Calculated properties

Formula; Space group; Case; Theory; Computed lowest direct band-gap energy E_dir [eV]
SnSeO4; Pnma; on the lattice of SnSO4; AM05; 2.792
TiSiO4; P2, #3; (010) biaxial strain, ε = +1%; PBE; 3.777